Calculated properties

Calculations on Se on the Cl site (SeCl) (4-fold site) in RbCl3 (R-3m) (1 in 24) with r2SCAN meta-GGA yield a net spin magnetisation per cell of 1 μ_B and a largest atomic spin magnetic moment of 0.366 μ_B.

With DFT-LDA, we obtain for Se on the Cu site (SeCu) in chalcopyrite GaCuTe2 (I-42d) (1 in 16) a net spin magnetisation per cell of 0.956 μ_B and a largest atomic spin magnetic moment of 0.383 μ_B.

With r2SCAN+D3(BJ), we obtain for neutral Au on the Te site in tetragonal AuLa2LiO2Te2 (P-4m2) (32-atom cell) (remark: doubtful) a net spin magnetisation per cell of 0.333 μ_B and a largest atomic spin magnetic moment of 0.027 μ_B.

With r2SCAN+rVV10, we obtain for a neutral O monovacancy (VO) (6-fold site) in Fe2SrBa3O9 (P-3m1) (45-atom cell) (remark: not the ground state) a net spin magnetisation per cell of 20 μ_B and a largest atomic spin magnetic moment of 2.977 μ_B.

With DFT (PBEsol), we obtain for I on the S site (IS) (site 3 of 3) in mohite (SnCu2S3) (1 in 18) (remark: doubtful: the moment doesn't fit the electron count, so bands are partly filled on this k-mesh) a net spin magnetisation per cell of 0.649 μ_B and a largest atomic spin magnetic moment of 0.075 μ_B.

Calculations on a neutral Mg monovacancy (VMg) (site 1 of 3) in Zn4CdMg3O8 (P3m1) (48-atom cell) with r2SCAN+rVV10 (remark: doubtful: the moment doesn't fit the electron count, so bands are partly filled on this k-mesh) yield a net spin magnetisation per cell of 1.694 μ_B and a largest atomic spin magnetic moment of 0.311 μ_B.

With AM05, we obtain for V6Ni6O19Cl2 (P1) (far pair) (remark: doubtful) a net spin magnetisation per cell of 10 μ_B and a largest atomic spin magnetic moment of 1.456 μ_B.

With DFT-LDA, we obtain for a neutral Tl monovacancy (VTl) in TlRbC2O6 (R-3) (40-atom cell) a net spin magnetisation per cell of 3 μ_B and a largest atomic spin magnetic moment of 0.226 μ_B.